Computed values

* niobium monophosphide in #109, NbAs-type, (001)[110] shear, other stress components relaxed: r2SCAN E_strain at shear strain γ = 21% 218.2 meV/atom, E_strain at shear strain γ = 24.5% 279.1 meV/atom, E_strain at shear strain γ = 28% 336.7 meV/atom
* copper dialuminide in #140, C16 phase, under uniaxial tensile stress along [100]: r2SCAN stored elastic energy at 9.4% elongation 55.4 meV/atom, stored elastic energy at 10% elongation 61.5 meV/atom, stored elastic energy at 11.2% elongation 74.0 meV/atom, stored elastic energy at 11.9% elongation 80.2 meV/atom, stored elastic energy at 12.5% elongation 86.2 meV/atom
* barium metatitanate in #99, tetragonal perovskite, (010)[101] shear, other stresses relaxed: r2SCAN (remark: in r2SCAN the structure is unstable, or nearly so, even before it's strained; the structure may change to another form before the highest stress) E_strain at shear strain γ = 1.92% -1.2 meV/atom, E_strain at shear strain γ = 2.4% -0.4 meV/atom, E_strain at shear strain γ = 3.5% 1.8 meV/atom, E_strain at shear strain γ = 7% 15.4 meV/atom, E_strain at shear strain γ = 10.5% 36.9 meV/atom, E_strain at shear strain γ = 14% 63.6 meV/atom
* elemental silicon in #227, ordered Se-for-Si substitution (1 per 16 Si sites), electrically neutral R3m cell of Si15Se, shear loading along [11-2] on (111), fully relaxed apart from the imposed shear: r2SCAN (remark: the cell distorts with no load, and only one orientation of that was followed; a metastable form, as the cell has a lower one with no load) E_strain at shear strain γ = 1.4% 0.5 meV/atom, E_strain at shear strain γ = 3.5% 3.2 meV/atom, E_strain at shear strain γ = 7% 12.3 meV/atom, E_strain at shear strain γ = 8.8% 18.8 meV/atom, E_strain at shear strain γ = 10.5% 26.6 meV/atom, E_strain at shear strain γ = 11.4% 30.8 meV/atom
* BeO in P63mc, wurtzite structure, in shear on (0001) along [1-100], other stresses relaxed: r2SCAN E_strain at shear strain γ = 21% 124.6 meV/atom, E_strain at shear strain γ = 24.5% 163.4 meV/atom, E_strain at shear strain γ = 28% 204.4 meV/atom, E_strain at shear strain γ = 31.5% 246.6 meV/atom
* gallium monoarsenide in #216, ordered Te-for-As substitution (1 per 8 As sites), Ga8As7Te (F-43m), uncharged cell, stretched in the [111] direction with all other strains free to relax: r2SCAN stored elastic energy at 15% elongation 126.9 meV/atom, stored elastic energy at 16.2% elongation 145.1 meV/atom, stored elastic energy at 17.5% elongation 162.8 meV/atom
* aluminium arsenide in #216, under negative hydrostatic pressure: r2SCAN elastic strain energy per atom at an average linear strain of 0.8% 3.1 meV/atom, elastic strain energy per atom at an average linear strain of 2% 18.5 meV/atom, elastic strain energy per atom at an average linear strain of 4% 69.0 meV/atom, elastic strain energy per atom at an average linear strain of 6% 145.5 meV/atom, elastic strain energy per atom at an average linear strain of 8% 242.7 meV/atom, elastic strain energy per atom at an average linear strain of 10% 356.2 meV/atom
* diantimony tritelluride in #166, tetradymite structure, uniaxial tension along [10-10], other stresses relaxed: r2SCAN+rVV10 (remark: past the first instability in r2SCAN+rVV10) stored elastic energy at 20% elongation 141.3 meV/atom, stored elastic energy at 22.5% elongation 167.9 meV/atom, stored elastic energy at 23.5% elongation 179.2 meV/atom, stored elastic energy at 25% elongation 194.8 meV/atom, stored elastic energy at 27.5% elongation 220.5 meV/atom
* TiB2 in P6/mmm, AlB2-type structure, in tension along [2-1-10], other stresses relaxed: r2SCAN stored elastic energy at 15% elongation 292.8 meV/atom, stored elastic energy at 17.5% elongation 378.4 meV/atom
* Al3Ru2 in #139, Os2Al3-type, (001)[010] shear, other stress components relaxed: r2SCAN E_strain at shear strain γ = 1.4% 1.0 meV/atom, E_strain at shear strain γ = 3.5% 6.4 meV/atom, E_strain at shear strain γ = 7% 25.6 meV/atom, E_strain at shear strain γ = 10.5% 56.8 meV/atom, E_strain at shear strain γ = 14% 98.4 meV/atom, E_strain at shear strain γ = 17.5% 147.5 meV/atom